Simulation summary

Crystal  Space group  Case  Method  Remark  Energy of substitution [eV]
Mn2CoAl  F-43m, cubic  Ag_Mn defect (next to 4 Co and 4 Mn), 1 in 16  PET-OMat-S+D3(BJ) (machine-learned potential)  -  2.4
La3MnAlS7  P63  Zn substituting for Mn, 1 in 4  PBEsol  not the ground state  -0.3
2H-VS2  P63/mmc  Ta substituting for V, 1 in 8  r2SCAN+D3(BJ)  -  -0.5
FeB-type TiSi  Pnma  Ag substituting for Ti, 1 in 16  SevenNet-0 (machine-learned potential)  -  2.9
Co3GaC  Pm-3m, cubic  Ge_Ga defect, 1 in 7  PBEsol  -  0.6
NbWMoS6  P3m1, trigonal  Ta_Nb defect, 1 in 4  HSE06+D3(BJ)  doubtful: the cells may differ in a second way, such as a distortion that only some of them made, so their differences needn't come from the stated change  -0.1
zirconium trialuminide  C2/m, monoclinic  Sc_Zr defect, 1 in 8  r2SCAN  -  0.3
NbIr  Pmma, orthorhombic  Au_Nb defect (site 2 of 2), 1 in 12  AM05  doubtful: it includes the strain energy of another functional's geometry  1.1
Mg7ZnO8  Cm  S substituting for O (site 3 of 8), 1 in 32  SevenNet-0+D3(BJ) (machine-learned potential)  -  3.1
CoPt2  P-62m, hexagonal  Au_Pt defect (12-fold site), 1 in 18  MACE-MPA-0 (machine-learned potential)  -  0.7
orthorhombic lanthanum cuprate  -  Sc_La defect, 1 in 8  r2SCAN+SOC  -  0.7
Sr4IrO6  R-3c, rhombohedral  Te_Ir defect, 1 in 4  r2SCAN  doubtful  -0.9
MoMnGaC  P-3m1, trigonal  Ge_Ga defect, 1 in 8  PBEsol  -  0.2
TiCoSi  P-62m  Pt substituting for Si (next to 3 Co and 6 Ti), 1 in 9  r2SCAN+SOC  doubtful: it includes the strain energy of another functional's geometry  1.4
Y2AgZn3Ga4  P-4m2, tetragonal  Cd_Zn defect (4-fold site), 1 in 12  PBEsol  -  0.2
Zr6RuTe2  P31m, trigonal  P_Te defect, 1 in 6  r2SCAN+SOC  doubtful: it includes the strain energy of another functional's geometry  -0.9